Q: What does HSE06 hybrid DFT give for O substituting for C in V2AlC MAX phase [P63/mmc] (1 in 8)?
A: The DOS within ~0.4 eV of E_F is 0.417 states/eV per atom.

Q: What does MACE-MPA-0 (machine-learned potential) give for the (11-20) FeGe2Y surface [R-3m] (4.0 Å thick film) (remark: not the ground state)?
A: The γ_surf is 1.1 J/m2.

Q: What does SevenNet-0 (machine-learned potential) give for a neutral missing C atom (V_C) (next to 1 Hf and 5 Ta) in C4HfTa3 [Cmmm] (relative to the pure elements, supercell of 32 atoms)?
A: The ΔE_f is 1.0 eV.

Task: estimate the r2SCAN meta-GGA result for Fe substituting for Ga (Fe_Ga) (site 1 of 2) in AlAs4Ga2In [Pmm2] (substitution level 1/8).
Answer: lattice parameter along the a axis 4.081 Å, length of lattice vector b 4.083 Å, c 11.57 Å, avg. dopant–NN distance (4 neighbors) 2.438 Å and volume change per atom -0.127 %